Simulation summary

dissociative electron attachment to gas-phase TeH(SH) yielding Te(SH)⁻ + H by CCSD(T)//ωB97X-D3(BJ) (remark: not checked against measurements) => thermochemical threshold E_th(0 K) 0.54 eV
amorphous indium gallium zinc oxide with an atomic ratio of In:Ga:Zn = 2:1:1, 99 O atoms, quenched, defect-free, sample ID 3 by DFT (r2SCAN) (remark: not checked against measurements; a learned potential made the glass) => site-to-site standard deviation of the initial-state oxygen 1s core-level shift 0.33 eV, min. O 1s ΔE_B (initial state, vs. mean) -0.80 eV, maximum initial-state O 1s binding-energy shift relative to the mean over these atoms 0.96 eV
Mo(110) (clean surface), reaction C6H5* + H2 → C6H6 + H* at a full inhibitor layer of benzenethiol (bound by PhSH → C6H5* + S* + ½ H2; 2.0 per nm²), surface cell area 1.54 nm² by optB88-vdW//r²SCAN+rVV10 (remark: r2SCAN+rVV10 missed its lab check on layers' densities and losses) => ΔE, separated reactants → adsorbed products -1.70 eV, reaction energy to the fully separated products, referenced to the separated reactants 0.33 eV, reaction energy for desorption of the gaseous product 2.03 eV
α-cristobalite SiO2(101) with 4.9 single silanols per nm², band of the rock of CH3 bonded to N (mixed with the antisymmetric deformation of CH3 bonded to N; N-C stretch of CH3 bonded to N; the highest in wavenumber of 3 such; one mode per cell) at the reacting site after the step O-Hf(C5H5)(NMe2)2* → O-HfH(C5H5)(NMe2)* + MeN=CH2 (earlier: HfCp(NMe2)3 binds at O-H and loses NMe2 as HNMe2), 1.6 nm² cell by DFT (PBEsol) (remark: such values missed their lab check in r2SCAN+rVV10; the product may have lower forms) => harmonic vibrational wavenumber ν̃ 1251 cm⁻¹
H-transfer step from adsorbed CH2C(CH)OH to the Pt(111) surface, CH2C(CH)OH* → CH2C(CH)O* + H* by r²SCAN+rVV10//rev-vdW-DF2 (remark: not checked against measurements) => Δ_rE for separately adsorbed species 0.23 eV
oxygen vacancy with incorporated hydrogen near the interface between amorphous Al2O3 and the amorphous In3GaZn2O8 beneath it, at a depth of 2.6 Å in amorphous In3GaZn2O8 from interface 1 by hybrid DFT (HSE06) (remark: one site in one model; the passivant doesn't stay bonded at the defect) => total spin moment in charge state +2 1 μB, distance from the H atom to its nearest bonded neighbor, O, in the +2 charge state 0.982 Å, atomic charge of H in the intrinsic atomic orbital basis, charge state +2 0.37 e, largest local magnetic moment by Hirshfeld analysis, on In, charge state +2 0.52 μB
amorphous InGaZnO4 of low density (5.24 g/cm³), O atom (bonded to 1 Ga and 2 Zn; 3.43 Å from the defect) at interstitial H (charge -1; as a hydroxyl; nearest metals Ga at 2.5 Å, Zn at 2.5 Å, In at 2.7 Å, Zn at 3.0 Å and In at 3.1 Å) by DFT (r2SCAN) (remark: not checked against measurements; a learned potential made the glass; it may ionize in a larger cell; metals trap two of the electrons, and in HSE06 such forms are almost never as stable as charge +1; includes a lasting rearrangement of the glass; without the cell's charged background, about 0.2 eV higher per unit of positive charge; with the core hole its sign may differ) => ΔE_B(O 1s, initial state) with respect to the pristine-film O average -0.24 eV, initial-state oxygen 1s core-electron binding energy minus that of the same atom without the defect -0.09 eV
bixbyite In2O3, W at the In position complexed with the In vacancy, defect charge 0, sites: In (6 × O at 2.18 Å) and In (6 × O at 2.13–2.23 Å) by DFT (r2SCAN) (remark: such values missed their lab check, which had only other elements) => In 3d binding energy shift relative to defect-free bulk in the initial-state approximation (single atom 2.9 Å from the defect centre) 0.09 eV, In 3d binding energy shift relative to defect-free bulk in the initial-state approximation (single atom 3.0 Å from the defect centre) 0.06 eV, In 3d binding energy shift relative to defect-free bulk in the initial-state approximation (single atom 3.2 Å from the defect centre) 0.36 eV, In 3d core-electron binding energy shift ΔCEBE referenced to defect-free bulk (initial-state model, mean of 2 atoms at a distance of 4.4 Å from the defect centre) -0.53 eV, In 3d binding energy shift relative to defect-free bulk in the initial-state approximation (single atom 5.0 Å from the defect centre) -0.61 eV
Si28B6P4O75 model of BPSG with three B and two P for every 14 Si, reaction P=O + NH3 → P(NH2)-OH of one molecule with one P=O bond, at one 1.46 Å bond picked for a low product, with the attacked P bonded to 4 O, and the double bond's O to 1 P by r²SCAN on r²SCAN+rVV10 geometries (remark: the same calculation in r2SCAN+rVV10 missed its lab check on reaction energies; the glass is a bond-switching model; other bonds change too) => overall reaction energy from the free gas molecule and guest-free glass to the product (negative if downhill) -0.02 eV
germanium (100) surface, 2×1 dimer reconstruction, with one hydrogen atom on each dimer atom, reaction Ge2H6 → GeH3* + GeH3*, surface cell area 1.28 nm² by rev-vdW-DF2//r²SCAN+rVV10 (remark: r2SCAN+rVV10 missed its lab check on barriers) => E_TS − E_IS, with the adsorbed state as initial state (IS) 2.22 eV, transition-state energy relative to the separated reactants 1.88 eV
alpha-Al2O3, Cl at the O position complexed with a H interstitial defect, charge +1, spin 1/2, about C1 symmetry, nucleus: O with 4 Al at 1.78 to 1.97 Å, 2.09 Å from the atom with the most spin by DD-PBE0 on HSE06 geometries (remark: this charge is never the stable one) => isotropic part of the ¹⁷O hyperfine tensor -32.4 MHz, uniaxial hyperfine constant b of the oxygen-17 nucleus (A∥ = a + 2b) -9.34 MHz, ¹⁷O NQCC 2.03 MHz, Voronoi spin population of the atom 0.049 electrons
baddeleyite-type HfO2, La at the Hf position, total spin moment of 1 μB in the 0 charge state and 0 μB in the -1 charge state by hybrid DFT (HSE06) (remark: the host also self-traps holes; such energies were too low in their lab check) => E_opt (vertical), hole photoionization to the valence band from charge 0 2.31 eV
the reaction cyclo[CCHCHCHCH]* → CHCHCHCCH* on Hf/N-terminated HfN(100) by harmonic transition-state theory on r²SCAN+rVV10//rev-vdW-DF2 (remark: the same calculation in rev-vdW-DF2 missed its lab check on barriers; the program warned about an electronic state) => log10 of the forward rate constant in s⁻¹ at 200 °C -5.9, log10 of the forward rate constant in s⁻¹ at 300 °C -2.6, log10 of the forward rate constant in s⁻¹ at 400 °C -0.3, base-10 logarithm of the reverse reaction rate constant in s⁻¹ at 300 °C 6.4
iron diffusion along the Σ5 (210)[001] symmetric tilt grain boundary in fcc copper by DFT (PBEsol) (remark: the same calculation in r2SCAN missed its lab check; may depend on the cell's width) => activation energy Q for diffusion parallel to [001], incl. any defect formation 0.86 eV, activation energy Q for diffusion parallel to [1-20], incl. any defect formation 0.87 eV, activation energy difference relative to bulk diffusion, along the easiest direction -1.31 eV, segregation-corrected activation energy difference, Q_gb + E_seg − Q_bulk (easiest direction) -1.34 eV
cassiterite (SnO2), Pt interstitial defect by hybrid DFT (HSE06) (remark: a further charge may be stable; a lower state may be missing; this method missed its lab check) => most positive thermodynamically stable charge state 4 e, lowest stable net charge 0.00 e
single Au atom on free-standing ML 1T-HfSe2 with a top-bottom Se vacancy pair at the shortest possible separation, at the site where it adsorbs by r²SCAN+rVV10 (remark: this method missed its lab check) => out-of-plane distance from the center plane of the sheet 1.43 Å